Computed values

[DFT (r2SCAN)] Mg3V2O8 [Cmce]: shear modulus = 71 GPa, Young's modulus (Y) = 177 GPa
[DFT-PBEsol] trigonal Ti4Mn6GeSi [P-3m1, trigonal]: shear modulus = 104 GPa, Young's modulus (Y) = 271 GPa
[DFT (r2SCAN)] orthorhombic MnCo2As [Cmcm, orthorhombic]: shear modulus = 50 GPa, Young's modulus (Y) = 132 GPa
[r²SCAN+rVV10] orthorhombic RbGdCdSe3 [Cmcm, orthorhombic]: shear modulus = 16 GPa, Young's modulus (Y) = 41 GPa
[DFT (r2SCAN)] tetragonal ZnAl2Se4 [I4_1/a, tetragonal]: shear modulus = 8 GPa, Young's modulus (Y) = 21 GPa
[DFT-PBEsol] hexagonal Ta12CrAl5C6 [P-62m, hexagonal]: shear modulus = 123 GPa, Young's modulus (Y) = 308 GPa
[DFT (r2SCAN)] Ce2ReN3 [Immm]: shear modulus = 96 GPa, Young's modulus (Y) = 249 GPa
[r²SCAN+U] orthorhombic SrV2O5 [P2_12_12_1, orthorhombic]: shear modulus = 44 GPa, Young's modulus (Y) = 110 GPa
[DFT (r2SCAN)] tetragonal Fe9Pd9Pt8 [P4/m, tetragonal]: shear modulus = 73 GPa, Young's modulus (Y) = 196 GPa
[DFT (r2SCAN)] Sr2GeO4 [P21/c]: shear modulus = 43 GPa, Young's modulus (Y) = 111 GPa
[r²SCAN+rVV10] monoclinic MgV2O6 [C2/m, monoclinic]: shear modulus = 54 GPa, Young's modulus (Y) = 136 GPa
[DFT (r2SCAN)] Ni5AlP [P4/mmm]: shear modulus = 104 GPa, Young's modulus (Y) = 267 GPa
[DFT (r2SCAN)] Cd3Fe5Ga4S16 [P1]: shear modulus = 21 GPa, Young's modulus (Y) = 53 GPa
[r²SCAN+rVV10] tetragonal Th2N2Te [I4/mmm, tetragonal]: shear modulus = 45 GPa, Young's modulus (Y) = 115 GPa
[DFT (r2SCAN)] tetragonal ZnTiN2 [I-42d, tetragonal]: shear modulus = 63 GPa, Young's modulus (Y) = 169 GPa
[r²SCAN+rVV10] monoclinic Cu2GaAl3P2Se4 [C2, monoclinic]: shear modulus = 36 GPa, Young's modulus (Y) = 94 GPa